* 4H-CSi (space group #186), germanium on the carbon site, 4H phase, 1×10²⁰ defects/cm³ on C h sites, +2 charge state, spin moment 2 μB each, excluding scattering by free carriers: PBEsol (partly with r²SCAN force constants) + T-matrix and Boltzmann transport (remark: the same calculation in r2SCAN missed its lab check on dopants that give free carriers; the defect's scattering is probably a little low; leaves out scattering by the defect's spin or reorientation; rough, as its electronic state depends on the k-points; the force constants are rough; sensitive to a small gap between the defect's levels) κL (⊥ c, 300 K) 94.0 W m-1 K-1, κph(300 K) along c 80.2 W m-1 K-1